DFT results

With rVV10, we obtain for Cu2MoBr6 (R-3) (+1.2% biaxial strain in the (0001) plane) a min. optical phonon freq. at Γ (imag. as negative) of 44.01 cm⁻¹. Calculations on InGaAl3P5 (Imm2) (+1% biaxial strain in the (001) plane) with r2SCAN yield a min. optical phonon freq. at Γ (imag. as negative) of 69.41 cm⁻¹, a mean high-frequency relative permittivity of 8.172 and a long-wavelength refractive index n_∞ averaged over polarisation directions of 2.859. With HSE06, we obtain for Ti3Zn2In (P4/mmm) a min. optical phonon freq. at Γ (imag. as negative) of 84.86 cm⁻¹. Calculations on Mg₂Si (No. 225) (biaxial ε_∥ = -1%, (001) plane) with PBEsol yield a min. optical phonon freq. at Γ (imag. as negative) of 255.3 cm⁻¹.